DFT results

LDA run on Hf3 Mo2 N6 Zr1 in R3, No. 146 finished: density of states within about 0.4 eV of the Fermi energy = 0.453 states/eV per atom
GGA-PBE run on HfZr2N3 in P-3m1, neutral N vacancy (site 2 of 4), 36-atom cell finished: density of states within about 0.4 eV of the Fermi energy = 0.295 states/eV per atom
GGA-PBEsol run on Mo3 N4 W1 in P-3m1, No. 164, Ru_Mo (site 2 of 2), 1 in 12 finished: density of states within about 0.4 eV of the Fermi energy = 0.426 states/eV per atom
r2SCAN+SOC run on Si4 Ta1 W1 in C2/m, No. 12, Si_W⁰, 36-atom cell finished: density of states within about 0.4 eV of the Fermi energy = 0.213 states/eV per atom
GGA-PBEsol run on Co1 Si1 Ti1 in P31m, No. 157 finished: density of states within about 0.4 eV of the Fermi energy = 0.704 states/eV per atom
optB88-vdW run on Ag5 Cu1 Sn6 in R-3, No. 148 finished: density of states within about 0.4 eV of the Fermi energy = 0.383 states/eV per atom
r²SCAN run on Al2 Rh1 in P4/mmm, No. 123, Va_Rh⁰, 24-atom cell finished: density of states within about 0.4 eV of the Fermi energy = 0.367 states/eV per atom
GGA-PBE run on S4 Ta1 W1 in P-6m2, No. 187, under +1% of biaxial strain in the (0001) plane (remark: doubtful: the average over energy may be far from the value at the Fermi level itself, and can even change the other way) finished: density of states within about 0.4 eV of the Fermi energy = 0.330 states/eV per atom
GGA-PBEsol run on PdCoSi4 in P4/mmm, Au substituting for Pd, 1 in 4 finished: density of states within about 0.4 eV of the Fermi energy = 0.236 states/eV per atom
vdW-DF-C09 run on LiCu2P2 in I4/mmm, neutral Cu-on-Li antisite, 25-atom cell finished: density of states within about 0.4 eV of the Fermi energy = 0.194 states/eV per atom
GGA-PBEsol run on Co3 Ni1 Si8 in Pm-3m, No. 221, Al_Si, 1 in 16 finished: density of states within about 0.4 eV of the Fermi energy = 0.308 states/eV per atom
TPSS run on SrCuSb in P63/mmc, Sn substituting for Sb, 1 in 8 finished: density of states within about 0.4 eV of the Fermi energy = 0.154 states/eV per atom
GGA-PBE run on Ti3Nb3Al2C4 in P-3m1 finished: density of states within about 0.4 eV of the Fermi energy = 0.317 states/eV per atom
GGA-PBE run on Au5 La2 Pd5 in P-3m1, No. 164 finished: density of states within about 0.4 eV of the Fermi energy = 0.431 states/eV per atom
GGA-PBEsol run on Al3 Co1 Cu2 in P4/mmm, No. 123, Co_Al⁰ (next to 6 Al and 8 Cu), 24-atom cell finished: density of states within about 0.4 eV of the Fermi energy = 0.429 states/eV per atom, spin polarisation of the electronic states near the Fermi level = -14.35 %
LDA run on Sn2Ge3Si7 in P3m1, neutral Ge vacancy (site 2 of 3), 36-atom cell finished: density of states within about 0.4 eV of the Fermi energy = 0.221 states/eV per atom
r²SCAN run on Ta3Nb2VC3 in P3m1 finished: density of states within about 0.4 eV of the Fermi energy = 0.348 states/eV per atom
r2SCAN+SOC run on C5 Ta2 Zr3 in C2/m, No. 12, Va_C⁰ (site 2 of 3), 30-atom cell finished: density of states within about 0.4 eV of the Fermi energy = 0.242 states/eV per atom
r²SCAN run on Hf1 O8 Ti2 W1 in Cmm2, No. 35 finished: density of states within about 0.4 eV of the Fermi energy = 0.268 states/eV per atom, spin polarisation of the electronic states near the Fermi level = 76.38 %, maximum site-projected spin moment = 0.491 μB
r²SCAN run on In2AlNAs2 in Imm2 finished: density of states within about 0.4 eV of the Fermi energy = 0.060 states/eV per atom
GGA-PBEsol run on Mn3Si (trimanganese silicide) in Fm-3m, No. 225, Va_Si⁰, 32-atom cell (remark: doubtful) finished: density of states within about 0.4 eV of the Fermi energy = 0.922 states/eV per atom, spin polarisation of the electronic states near the Fermi level = 72.53 %, total magnetization of the cell = 4.269 μB, maximum site-projected spin moment = 2.467 μB
GGA-PBEsol run on MnNiP in P-62m, S substituting for P (next to 6 Mn and 3 Ni), 1 in 9 finished: density of states within about 0.4 eV of the Fermi energy = 0.676 states/eV per atom, spin polarisation of the electronic states near the Fermi level = -42.95 %, total magnetization of the cell = 19.79 μB, maximum site-projected spin moment = 2.139 μB
r²SCAN run on NiCu in Pm-3m, Ge substituting for Cu, 25% Ge finished: density of states within about 0.4 eV of the Fermi energy = 0.570 states/eV per atom
GGA-PBEsol run on α-La3Al11 finished: density of states within about 0.4 eV of the Fermi energy = 0.382 states/eV per atom